Computed values

According to PBEsol, orthorhombic TiTa2Ge2Si4 (C222) has a bulk modulus of 173 GPa. According to SevenNet-l3i5 (machine-learned potential), tetragonal YAl3N4 (I-42m) has an average volume per atom of 12 Å³/atom. At the LDA level, monoclinic Zr3Ti6C2N (C2/m) (remark: doubtful: it includes the strain energy of another functional's geometry) shows a ΔE_mix vs. Cmmm ZrTi2N and Cmmm ZrTi2C of -3.259 meV/atom. According to vdW-DF3-opt2, L12 Cu3Al (Pm-3m) (remark: doubtful: it includes the strain energy of another functional's geometry) has a relative energy vs. the Fm-3m polymorph of -14.85 meV/atom. At the vdW-DF-cx level, tetragonal Ca2IrGaN (P4/mmm) shows a lowest zone-center optical phonon frequency (negative if imaginary) of -42.37 cm-1. At the MS-B86bl level, orthorhombic SrAuP (Cmcm) shows an average volume per atom of 24 Å³/atom. According to PBEsol+SOC, tetragonal HfZr3P2 (I4mm) has a N(E) within ~0.2 eV of EF of 0.566 states/eV per atom. According to HSE06, Al4N3P (Pm) (+3% biaxial strain in the (001) plane, other dimensions held) has a theoretical energy band gap of 1.4 eV.